1. aqueous-phase Si–N bond cleavage of Si(OSiH3)3–NHSiH3 (silicon oxynitride cluster) involving two HF, reactants plus 3 explicit H2O, preformed etchant complex conc. 1 M, associative mechanism: ωB97M-V/C-PCM//B3LYP-D4 (remark: this method missed its lab check; ωB97M-V's Si-N barriers are far below those from measured etch rates) overall free-energy barrier ΔG‡ (25 °C, largest climb from the reactants or any earlier minimum) 52.8 kJ mol⁻¹, log10 of the reaction rate per bond in 1/s from the Eyring equation at 25 °C with the preassociated etchant complex at 1 M 3.5
2. wet chemical oxidation of the Si-Si bond in silicon (cluster model SiF3-SiH2SiH3) by aqueous HO2⁻, explicit solvation by 3 extra waters, 1 molar etchant, oxidation in more than one elementary step: LC-ωPBE-D3(BJ)/SMD//B3LYP-D4 (remark: this method missed its lab check; another path, with a much lower barrier, may be taken instead) overall free-energy barrier ΔG‡ (25 °C, largest climb from the reactants or any earlier minimum) 70.8 kJ mol⁻¹, log10 of the reaction rate per bond in 1/s from the Eyring equation at 25 °C with 1 M etchant 0.4
3. Si-O bond breaking by OH⁻(aq) in SiO2 modeled as a Si(OH)3-OSiH3 cluster, 6 additional explicit water molecules, 1 M etchant, associative mechanism: LC-ωPBE-D3(BJ)/SMD//B3LYP-D4 (remark: this method missed its lab check) overall free-energy barrier ΔG‡ (25 °C, largest climb from the reactants or any earlier minimum) 60.1 kJ mol⁻¹, log10 of the reaction rate per bond in 1/s from the Eyring equation at 25 °C with 1 M etchant 2.3
4. the aqueous cleavage of the Hf-O bond of HfF3-OHf(OH)3 (a cluster model of HfO2) by H3PO4, 3 further explicit waters, etchant at 1 mol/L, a path on which the metal first binds the new group: r²SCAN-D4/SMD//B3LYP-D4 (remark: this method missed its lab check; the metal has fewer neighbors than in many solids, so may react far more easily than its film; the metal may hold too few waters; ωB97M-V's barriers on metals are below measured ones; forms with a further bridge, which can be much lower, were left out) overall free-energy barrier ΔG‡ (25 °C, largest climb from the reactants or any earlier minimum) 44.9 kJ mol⁻¹, log10 of the reaction rate per bond in 1/s from the Eyring equation at 25 °C with 1 M etchant 4.9
5. aqueous-phase Si–H hydrolysis of SiH(OH)2-H by H2O, 3 additional explicit water molecules, pure water, associative mechanism: r²SCAN-D4/SMD//B3LYP-D4 (remark: this method missed its lab check) overall free-energy barrier ΔG‡ (25 °C, largest climb from the reactants or any earlier minimum) 77.4 kJ mol⁻¹, log10 of the per-bond transition state theory rate in s⁻¹ at 25 °C in pure H2O -0.8
6. Ge-Si bond oxidation in an aqueous medium with H2O2 as the oxidizing agent (SiGe represented by a Ge(SiH3)(OH)2-SiH3 cluster), pathway other than the lowest located, oxidation via two or more elementary steps, 6 additional waters treated explicitly, 1 molar etchant: LC-ωPBE-D3(BJ)/SMD//B3LYP-D4 (remark: this method missed its lab check; rough, as a constrained structure stands in for a saddle; ωB97M-V's barriers for Ge and SiGe are far above those from measured etch rates) overall free-energy barrier ΔG‡ (25 °C, largest climb from the reactants or any earlier minimum) 105.7 kJ mol⁻¹
7. the aqueous cleavage of the Y-O bond of Y(OH)F(H2O)-OY(OH)2(H2O) (a cluster model of Y2O3) by OH⁻, 3 further explicit waters, etchant at 1 mol/L, hydrolysis: r²SCAN-D4/SMD//B3LYP-D4 (remark: this method missed its lab check; the metal has fewer neighbors than in many solids, so may react far more easily than its film; the metal may hold too few waters; ωB97M-V's barriers on metals are below measured ones; forms with a further bridge, which can be much lower, were left out) overall free-energy barrier ΔG‡ (25 °C, largest climb from the reactants or any earlier minimum) 34.5 kJ mol⁻¹, log10 of the reaction rate per bond in 1/s from the Eyring equation at 25 °C with 1 M etchant 6.7
8. In-Sb bond oxidation in an aqueous medium with H2O2 as the oxidizing agent (InSb represented by an InCl2(H2O)-SbH2 cluster), 3 further explicit waters, etchant at 1 mol/L, a second alternative to the lowest path found, multistep oxidation: PBE0-D3(BJ)/SMD//B3LYP-D4 (remark: this method missed its lab check; rough, as a constrained structure stands in for a saddle; a closed shell was kept, though an open one is lower; the metal has fewer neighbors than in many solids, so may react far more easily than its film; the metal may hold too few waters; ωB97M-V's barriers on metals are below measured ones) overall free-energy barrier ΔG‡ (25 °C, largest climb from the reactants or any earlier minimum) 109.8 kJ mol⁻¹
9. cleavage of the Si(OH)-Si backbond by OH⁻ in water at a corner of the H-capped Si10 cage model of Si(111), 3 additional explicit water molecules, 1 M etchant, associative mechanism: r²SCAN-D4/SMD//B3LYP-D4 (remark: this method missed its lab check) overall free-energy barrier ΔG‡ (25 °C, largest climb from the reactants or any earlier minimum) 62.7 kJ mol⁻¹, log10 of the reaction rate per bond in 1/s from the Eyring equation at 25 °C with 1 M etchant 1.8
10. attack of H3PO4(aq) that breaks the Si–N bond of SiF3-N(SiH3)2 (a cluster representing silicon nitride), no additional explicit waters, 1 M etchant, associative pathway: r²SCAN-D4/SMD//B3LYP-D4 (remark: this method missed its lab check; ωB97M-V's Si-N barriers are far below those from measured etch rates) overall free-energy barrier ΔG‡ (25 °C, largest climb from the reactants or any earlier minimum) 34.3 kJ mol⁻¹, log10 of the reaction rate per bond in 1/s from the Eyring equation at 25 °C with 1 M etchant 6.8
11. the aqueous cleavage of the Ge-O bond of Ge(GeH3)(OH)2-OGeH3 (a cluster model of germanium's native oxide) by HF2⁻, 3 further explicit waters, etchant at 1 mol/L, associative path: LC-ωPBE-D3(BJ)/SMD//B3LYP-D4 (remark: this method missed its lab check) overall free-energy barrier ΔG‡ (25 °C, largest climb from the reactants or any earlier minimum) 49.9 kJ mol⁻¹, log10 of the reaction rate per bond in 1/s from the Eyring equation at 25 °C with 1 M etchant 4.1
12. cleavage of the Si–O bond by HF in water for the Si(OH)3-OSi(OH)3 cluster model of SiO2, 4 additional explicit water molecules, 1 M etchant, associative mechanism: LC-ωPBE-D3(BJ)/SMD//B3LYP-D4 (remark: this method missed its lab check) overall free-energy barrier ΔG‡ (25 °C, largest climb from the reactants or any earlier minimum) 60.0 kJ mol⁻¹, log10 of the reaction rate per bond in 1/s from the Eyring equation at 25 °C with 1 M etchant 2.3
13. cleavage of the Ga–O bond of [Ga(OH)3-OSi(OH)3]⁻ (a cluster model for gallium silicate) by HF2⁻ in water, explicit solvation by 3 further H2O, 1 mol dm⁻³ etchant, mechanism in which the metal first coordinates the new ligand: ωB97M-V/SMD//B3LYP-D4 (remark: this method missed its lab check; continuum solvation is poor at so high a charge; the metal has fewer neighbors than in many solids, so may react far more easily than its film; the metal may hold too few waters; ωB97M-V's barriers on metals are below measured ones; forms with a further bridge, which can be much lower, were left out) overall free-energy barrier ΔG‡ (25 °C, largest climb from the reactants or any earlier minimum) 36.1 kJ mol⁻¹, log10 of the reaction rate per bond in 1/s from the Eyring equation at 25 °C with 1 M etchant 6.5
14. the aqueous oxidation of the Ge-Si bond of GeH(SiH3)(OH)-SiH3 (a cluster model of SiGe) by HO2⁻, 3 further explicit waters, etchant at 1 mol/L, multistep oxidation: r²SCAN-D4/SMD//B3LYP-D4 (remark: this method missed its lab check; ωB97M-V's barriers for Ge and SiGe are far above those from measured etch rates) maximum Gibbs energy rise from the reactants or any on- or off-path minimum to a later transition state at 25 °C 21.8 kJ mol⁻¹
15. the aqueous cleavage of the Si-N bond of SiH(OH)2-NHSiH3 (a cluster model of silicon nitride) by water (helped by NH3), 3 further explicit waters, etchant at 1 mol/L, associative path: ωB97M-V/C-PCM//B3LYP-D4 (remark: this method missed its lab check; ωB97M-V's Si-N barriers are far below those from measured etch rates) overall free-energy barrier ΔG‡ (25 °C, largest climb from the reactants or any earlier minimum) 60.7 kJ mol⁻¹, log10 of the reaction rate per bond in 1/s from the Eyring equation at 25 °C with 1 M etchant 2.2
16. oxidative attack of aqueous HO2⁻ on the Ge–Si bond of the GeH(SiH3)F–SiH3 cluster model of SiGe, explicit solvation by 3 extra waters, 1 molar etchant, oxidation in more than one elementary step: ωB97M-V/C-PCM//B3LYP-D4 (remark: this method missed its lab check; ωB97M-V's barriers for Ge and SiGe are far above those from measured etch rates) maximum Gibbs energy rise from the reactants or any on- or off-path minimum to a later transition state at 25 °C 34.3 kJ mol⁻¹, log10 of the reaction rate per bond in 1/s from the Eyring equation at 25 °C with 1 M etchant 6.8